DFT results

crystal  space group  theory  result
Zr5Pt3  P63/mcm  r²SCAN  mean phonon frequency (Zr) 139 cm-1; mean phonon frequency (Pt) 83 cm-1
BaSiAs₂  I4̄2d  r²SCAN+rVV10  mean phonon frequency (Ba) 81 cm-1; mean phonon frequency (Si) 319 cm-1; mean phonon frequency (As) 150 cm-1
K2VAs2  Ibam  r²SCAN+rVV10  mean phonon frequency (K) 110 cm-1; mean phonon frequency (V) 244 cm-1; mean phonon frequency (As) 134 cm-1
Ba₂AlTaO₆  R3̄m  r²SCAN  mean phonon frequency (Ba) 108 cm-1; mean phonon frequency (Al) 388 cm-1; mean phonon frequency (Ta) 185 cm-1; mean phonon frequency (O) 426 cm-1
TiMnRhGe  F4̄3m  r²SCAN  mean phonon frequency (Ti) 258 cm-1; mean phonon frequency (Mn) 237 cm-1; mean phonon frequency (Rh) 183 cm-1; mean phonon frequency (Ge) 192 cm-1
Nb2V2C3  C2/m  r²SCAN  mean phonon frequency (Nb) 207 cm-1; mean phonon frequency (V) 291 cm-1; mean phonon frequency (C) 618 cm-1
LaCoIrO6  P312  r²SCAN+U  mean phonon frequency (La) 109 cm-1; mean phonon frequency (Co) 326 cm-1; mean phonon frequency (Ir) 200 cm-1; mean phonon frequency (O) 449 cm-1
LaPdIrO₆  P3̄1c  r²SCAN  mean phonon frequency (La) 107 cm-1; mean phonon frequency (Pd) 255 cm-1; mean phonon frequency (Ir) 188 cm-1; mean phonon frequency (O) 422 cm-1
BaSbAsO₆  P312  r²SCAN  mean phonon frequency (Ba) 96 cm-1; mean phonon frequency (Sb) 241 cm-1; mean phonon frequency (As) 308 cm-1; mean phonon frequency (O) 474 cm-1
La₂Te₂S  Cmc2₁  r²SCAN+rVV10  mean phonon frequency (La) 102 cm-1; mean phonon frequency (Te) 92 cm-1; mean phonon frequency (S) 228 cm-1
ZnVO3  P-1  r²SCAN+U  mean phonon frequency (Zn) 172 cm-1; mean phonon frequency (V) 324 cm-1; mean phonon frequency (O) 453 cm-1
Ca₃AsBr₃  Pm3̄m  r²SCAN+rVV10  mean phonon frequency (Ca) 172 cm-1; mean phonon frequency (As) 145 cm-1; mean phonon frequency (Br) 91 cm-1
K₂LiTiAs₂  Ibam  r²SCAN+rVV10  mean phonon frequency (K) 115 cm-1; mean phonon frequency (Li) 298 cm-1; mean phonon frequency (Ti) 232 cm-1; mean phonon frequency (As) 135 cm-1
Cs2S2O6  P63mc  r²SCAN  mean phonon frequency (Cs) 56 cm-1; mean phonon frequency (S) 633 cm-1; mean phonon frequency (O) 466 cm-1
CsHoSiS₄  P2₁2₁2₁  r²SCAN+rVV10  mean phonon frequency (Cs) 56 cm-1; mean phonon frequency (Ho) 100 cm-1; mean phonon frequency (Si) 404 cm-1; mean phonon frequency (S) 247 cm-1
Bi3GaS6  Cmc21  r²SCAN+rVV10  mean phonon frequency (Bi) 69 cm-1; mean phonon frequency (Ga) 177 cm-1; mean phonon frequency (S) 215 cm-1
CsTmSiS₄  P2₁2₁2₁  r²SCAN+rVV10  mean phonon frequency (Cs) 56 cm-1; mean phonon frequency (Tm) 98 cm-1; mean phonon frequency (Si) 405 cm-1; mean phonon frequency (S) 248 cm-1
Mn₂HfTe₄  C2/m  r²SCAN+rVV10  mean phonon frequency (Mn) 129 cm-1; mean phonon frequency (Hf) 97 cm-1; mean phonon frequency (Te) 105 cm-1
Ba₂GeP₂  P2₁/c  r²SCAN+rVV10  mean phonon frequency (Ba) 86 cm-1; mean phonon frequency (Ge) 170 cm-1; mean phonon frequency (P) 216 cm-1
BaAlGeH  P3m1  r²SCAN  mean phonon frequency (Ba) 90 cm-1; mean phonon frequency (Al) 270 cm-1; mean phonon frequency (Ge) 145 cm-1; mean phonon frequency (H) 1018 cm-1
FrCmCl4  P-1  r²SCAN+rVV10  mean phonon frequency (Fr) 44 cm-1; mean phonon frequency (Cm) 83 cm-1; mean phonon frequency (Cl) 158 cm-1
WTe₂  P6̄m2  r²SCAN+rVV10  mean phonon frequency (W) 147 cm-1; mean phonon frequency (Te) 144 cm-1
La₃Pd₄Zn₄  Immm  r²SCAN  mean phonon frequency (La) 90 cm-1; mean phonon frequency (Pd) 99 cm-1; mean phonon frequency (Zn) 131 cm-1
Ba₂GdNbO₆ double perovskite  I4/m  r²SCAN  mean phonon frequency (Ba) 92 cm-1; mean phonon frequency (Gd) 146 cm-1; mean phonon frequency (Nb) 248 cm-1; mean phonon frequency (O) 351 cm-1
Zn₂CoO₄  P4₁22  r²SCAN+U  mean phonon frequency (Zn) 185 cm-1; mean phonon frequency (Co) 345 cm-1; mean phonon frequency (O) 464 cm-1
alpha-Ta5Si3  I4/mcm  r²SCAN  mean phonon frequency (Ta) 143 cm-1; mean phonon frequency (Si) 377 cm-1
BaYCuTe₂Se  Cmcm  r²SCAN+rVV10  mean phonon frequency (Ba) 82 cm-1; mean phonon frequency (Y) 135 cm-1; mean phonon frequency (Cu) 100 cm-1; mean phonon frequency (Te) 104 cm-1; mean phonon frequency (Se) 139 cm-1
YBiO4  P2/c  r²SCAN  mean phonon frequency (Y) 184 cm-1; mean phonon frequency (Bi) 143 cm-1; mean phonon frequency (O) 407 cm-1
CeMn(AsO₄)₂  I4̄m2  r²SCAN+U  mean phonon frequency (Ce) 165 cm-1; mean phonon frequency (Mn) 143 cm-1; mean phonon frequency (As) 326 cm-1; mean phonon frequency (O) 431 cm-1
Rb₂MnH₅  P4/mmm  r²SCAN  mean phonon frequency (Rb) 72 cm-1; mean phonon frequency (Mn) 166 cm-1; mean phonon frequency (H) 856 cm-1
InV(PO₄)₂  C2/m  r²SCAN+U  mean phonon frequency (In) 161 cm-1; mean phonon frequency (V) 298 cm-1; mean phonon frequency (P) 642 cm-1; mean phonon frequency (O) 525 cm-1
Ba₆TeS₄  Cmcm  r²SCAN+rVV10  mean phonon frequency (Ba) 84 cm-1; mean phonon frequency (Te) 74 cm-1; mean phonon frequency (S) 181 cm-1